We ran DFT (PBEsol) on tetragonal PbCdSSe [I$\bar{4}$m2, #119] and found that its formation energy from the elements is -0.48 eV/atom.